[r²SCAN+rVV10] R-3m LiCoO2(0001) on Fm-3m CaO(100): interfacial work of separation = 1.39 J/m2, shortest nearest-neighbor distance across the interface = 1.77 Å, interface dipole barrier = -1.11 eV
[r²SCAN+rVV10] YNi2(110) on a NdZn(110) substrate: interfacial work of separation = 2.86 J/m2, shortest nearest-neighbor distance across the interface = 2.30 Å, contact potential difference V_CPD = 0.539 eV
[r²SCAN+rVV10] ZrSe2(0001) on a MgAl2C2(0001) substrate: interfacial work of separation = 0.493 J/m2, shortest nearest-neighbor distance across the interface = 2.90 Å, interface dipole barrier = 1.28 eV
[r²SCAN+rVV10] Im-3m Mo(110) on P63/mcm Hf5Si3(10-10): interfacial work of separation = 5.26 J/m2, shortest nearest-neighbor distance across the interface = 2.46 Å, contact potential difference V_CPD = 0.153 eV
[r²SCAN+rVV10] FeAl3Si2(001) on a TbMg(100) substrate: interfacial work of separation = 3.14 J/m2, shortest nearest-neighbor distance across the interface = 2.69 Å, contact potential difference V_CPD = 1.79 eV
[r²SCAN+rVV10] V(100) on a Mo2N(001) substrate: interfacial work of separation = 6.10 J/m2, shortest nearest-neighbor distance across the interface = 1.96 Å, contact potential difference V_CPD = 0.0159 eV
[r²SCAN+rVV10] I-4 ZnGa2Se4(100) on Fm-3m HgF2(100): interfacial work of separation = 1.67 J/m2, shortest nearest-neighbor distance across the interface = 1.84 Å, interface dipole barrier = -0.541 eV
[r²SCAN+rVV10] Li2ZrF6(10-10) on a CuGaSe2(101) substrate: interfacial work of separation = 0.208 J/m2, shortest nearest-neighbor distance across the interface = 2.50 Å, interface dipole barrier = -0.101 eV
[r²SCAN+rVV10] NaMgAs(001) on a cubic HfO2(111) substrate: interfacial work of separation = 0.396 J/m2, shortest nearest-neighbor distance across the interface = 2.35 Å, interface dipole barrier = -0.265 eV
[r²SCAN+rVV10] In(101) on ZrO2(001) (tetragonal zirconia structure) (remark: this method failed a lab check: a work of adhesion's change between two substrates): interfacial work of separation = 0.500 J/m2, work of adhesion (limited to the metal's work of cohesion) = 0.497 J/m2, wetting angle θ = 92.1 degrees
[r²SCAN+rVV10] Cu(111) on AlF3(10−10) (rhombohedral trifluoride structure) (remark: this method failed a lab check: a work of adhesion's change between two substrates): interfacial work of separation = 0.220 J/m2, work of adhesion (limited to the metal's work of cohesion) = 0.220 J/m2, wetting angle θ = 152 degrees
[r²SCAN+rVV10] AuSn(10-10) on a BaMg2P2(10-11) substrate (remark: this method failed a lab check: work of separation): interfacial work of separation = 0.751 J/m2
[r²SCAN+rVV10] CaS(100) on a K2Te(110) substrate: interfacial work of separation = 0.388 J/m2, shortest nearest-neighbor distance across the interface = 3.19 Å, interface dipole barrier = 0.301 eV
[r²SCAN+rVV10] Ag(100) on a CuNbO3(110) substrate (remark: this method failed a lab check: work of separation): interfacial work of separation = 0.883 J/m2
[r²SCAN+rVV10] Sc5Si3(0001) on a NiSi2(111) substrate: interfacial work of separation = 2.70 J/m2, shortest nearest-neighbor distance across the interface = 2.53 Å, contact potential difference V_CPD = -2.09 eV
[r²SCAN+rVV10] GaP(110) on a ThO2(110) substrate: interfacial work of separation = 1.46 J/m2, shortest nearest-neighbor distance across the interface = 1.94 Å, interface dipole barrier = 2.94 eV
[r²SCAN+rVV10] Pm-3m SmRh(110) on Cmcm HfGe2(010): interfacial work of separation = 2.71 J/m2, shortest nearest-neighbor distance across the interface = 2.50 Å, contact potential difference V_CPD = -1.74 eV
[r²SCAN+rVV10] cubic ZnS(110) on a Ca3SnO(110) substrate: interfacial work of separation = 1.47 J/m2, shortest nearest-neighbor distance across the interface = 2.64 Å, interface dipole barrier = 2.57 eV
[r²SCAN+rVV10] Pnma BaI2(100) on Cmce Bi2TeO6(010), fit 2: interfacial work of separation = 0.809 J/m2, shortest nearest-neighbor distance across the interface = 2.76 Å, interface dipole barrier = 0.400 eV
[r²SCAN+rVV10] R-3m KYS2(0001) on Fm-3m ThO2(111): interfacial work of separation = 0.235 J/m2, shortest nearest-neighbor distance across the interface = 2.86 Å, interface dipole barrier = -0.152 eV
[r²SCAN+rVV10] CuAl(11-2) on a RbErS2(10-14) substrate (remark: this method failed a lab check: work of separation): interfacial work of separation = 0.883 J/m2
[r²SCAN+rVV10] SnTe(100) on an InP(110) substrate: interfacial work of separation = 0.504 J/m2, shortest nearest-neighbor distance across the interface = 2.65 Å, interface dipole barrier = -0.176 eV
[r²SCAN+rVV10] Ti(10-10) on a Sr4P2O(001) substrate, lattice match 2 (remark: this method failed a lab check: work of separation): interfacial work of separation = 1.91 J/m2
[r²SCAN+rVV10] cubic TaN(100) on a BaHfN2(001) substrate (remark: this method failed a lab check: work of separation): interfacial work of separation = 0.682 J/m2
[r²SCAN+rVV10] Fm-3m PbS(100) on P63/mmc WSe2(0001): interfacial work of separation = 0.414 J/m2, shortest nearest-neighbor distance across the interface = 3.57 Å, interface dipole barrier = -0.0722 eV
[r²SCAN+rVV10] MgBe2N2(0001) on a GaAs(111)B substrate, lattice match 2: interfacial work of separation = 0.741 J/m2, shortest nearest-neighbor distance across the interface = 1.91 Å, interface dipole barrier = -0.843 eV
[r²SCAN+rVV10] Na(110) on a PtSn2(110) substrate, lattice match 4: interfacial work of separation = 1.11 J/m2, shortest nearest-neighbor distance across the interface = 2.86 Å, contact potential difference V_CPD = -1.60 eV
[r²SCAN+rVV10] LaSn3(110) on a Cu2GeTe3(010) substrate: interfacial work of separation = 0.973 J/m2, shortest nearest-neighbor distance across the interface = 2.64 Å, contact potential difference V_CPD = -1.31 eV
[r²SCAN+rVV10] Nb2GaC(0001) on a MoB2(10-14) substrate, lattice match 2: interfacial work of separation = 5.08 J/m2, shortest nearest-neighbor distance across the interface = 2.32 Å, contact potential difference V_CPD = 0.0910 eV
[r²SCAN+rVV10] Er(0001) on a Mo(110) substrate: interfacial work of separation = 3.63 J/m2, shortest nearest-neighbor distance across the interface = 2.76 Å, contact potential difference V_CPD = -1.34 eV
[r²SCAN+rVV10] HfW2(110) on a NiSi2(110) substrate: interfacial work of separation = 4.36 J/m2, shortest nearest-neighbor distance across the interface = 2.48 Å, contact potential difference V_CPD = -0.549 eV
[r²SCAN+rVV10] Sb2S3(100) on a Ba2PbO4(110) substrate: interfacial work of separation = 0.586 J/m2, shortest nearest-neighbor distance across the interface = 1.59 Å, interface dipole barrier = 0.383 eV